Within r2SCAN, AlAuZr (space group F$\bar{4}$3m) is found to have a K$_0$ of 127 GPa.
antifluorite dirhodium phosphide was studied in r2SCAN, where its K$_0$ equals 247 GPa.
MgO (magnesia) (space group P6$_3$/mmc) was studied in r2SCAN, where its K$_0$ equals 165 GPa. As measured, MgO (halite, Fm-3m) has a bulk modulus of 162 GPa.
GaMnBiO$_5$ (space group Pbam) was studied in r2SCAN+U, where its K$_0$ equals 145 GPa.
Within r2SCAN+rVV10, TlBi3Te2I6 (space group R-3m) is found to have a K$_0$ of 11 GPa.
Within r2SCAN, Ga$_8$CoZr$_2$ (space group P4/mmm) is found to have a K$_0$ of 112 GPa.
Within r2SCAN, Ta$_2$MgN$_3$ (space group P6$_3$/mcm) is found to have a K$_0$ of 295 GPa.
SnP2S6 (space group R3) was studied in r2SCAN+rVV10, where its K$_0$ equals 25 GPa.